Calculated properties

crystal, symmetry, functional, result, experiment
Mo3Te5, P-1, r2SCAN+rVV10, mass per unit volume 7.50 g cm⁻³; E_hull (compound itself excluded from the hull) 32 meV/atom; cohesive energy of the solid 4.08 eV/atom; DOS at EF 0.18 per eV per atom, -
Ba2 Cr1 N4 Sc1, P-1, r2SCAN meta-GGA, mass per unit volume 5.22 g cm⁻³; E_hull (compound itself excluded from the hull) 132 meV/atom; cohesive energy of the solid 5.04 eV/atom, -
Ca3 La1 Li2 N4 Ni2, P-4, r2SCAN meta-GGA, mass per unit volume 3.98 g cm⁻³; E_hull (compound itself excluded from the hull) 43 meV/atom; cohesive energy of the solid 4.29 eV/atom; DOS at EF 0.47 per eV per atom, -
Ga3Al10O17, C2/m, r2SCAN meta-GGA, mass per unit volume 3.96 g cm⁻³; E_hull (compound itself excluded from the hull) 108 meV/atom; cohesive energy of the solid 5.97 eV/atom; DOS at EF 0.02 per eV per atom, -
V3S4 (trivanadium tetrasulfide), Pnnm, r2SCAN meta-GGA, mass per unit volume 4.14 g cm⁻³; E_hull (compound itself excluded from the hull) 101 meV/atom; cohesive energy of the solid 4.89 eV/atom, -
Mn1 O2 Sr1, Pna2_1, r2SCAN meta-GGA, mass per unit volume 4.43 g cm⁻³; E_hull (compound itself excluded from the hull) 106 meV/atom; cohesive energy of the solid 5.06 eV/atom, -
B1 Pd3, Pnma, r2SCAN meta-GGA, mass per unit volume 10.78 g cm⁻³; E_hull (compound itself excluded from the hull) -8 meV/atom; cohesive energy of the solid 4.89 eV/atom; DOS at EF 0.36 per eV per atom, density = 10.925 g/cm³ (X-ray)
Si3As2S3, P21/c, r2SCAN+rVV10, mass per unit volume 3.05 g cm⁻³; E_hull (compound itself excluded from the hull) 30 meV/atom; cohesive energy of the solid 4.17 eV/atom, -
In2 O5 W2, P2_1, r2SCAN meta-GGA, mass per unit volume 8.31 g cm⁻³; E_hull (compound itself excluded from the hull) 74 meV/atom; cohesive energy of the solid 5.56 eV/atom; DOS at EF 0.19 per eV per atom, -
Hf3 Mo1 N6, P2_1/m, r2SCAN meta-GGA, mass per unit volume 9.47 g cm⁻³; E_hull (compound itself excluded from the hull) 33 meV/atom; cohesive energy of the solid 6.76 eV/atom, -
Nd2 O6 Ti1 V1, P4/mnc, r2SCAN meta-GGA, mass per unit volume 6.78 g cm⁻³; DOS at EF 0.047 per eV per atom, -
corundum-type dititanium trioxide, R-3c, r2SCAN meta-GGA, mass per unit volume 4.63 g cm⁻³; E_hull (compound itself excluded from the hull) -21 meV/atom; cohesive energy of the solid 6.74 eV/atom; DOS at EF 0.21 per eV per atom, "density = 4486 kg/m³, or 4.486 g/cm³ (corundum type), cohesive energy = 6.7 eV per atom (heat of atomization of crystalline solid)"
B3 Be5 Ta3 W1, P-6m2, r2SCAN meta-GGA, mass per unit volume 11.18 g cm⁻³; E_hull (compound itself excluded from the hull) 105 meV/atom; cohesive energy of the solid 6.30 eV/atom; DOS at EF 0.11 per eV per atom, -
Cr1 Mn6 O7, C2/m, r2SCAN+U, mass per unit volume 5.35 g cm⁻³; E_hull (compound itself excluded from the hull) 73 meV/atom, -
Cu1 O3 W1, P-1, r2SCAN meta-GGA, mass per unit volume 7.31 g cm⁻³; E_hull (compound itself excluded from the hull) 37 meV/atom; cohesive energy of the solid 5.89 eV/atom; DOS at EF 0.09 per eV per atom, -
Hf1 O5 Sr3, P4/nmm, r2SCAN meta-GGA, mass per unit volume 5.26 g cm⁻³; E_hull (compound itself excluded from the hull) 142 meV/atom; cohesive energy of the solid 6.09 eV/atom, -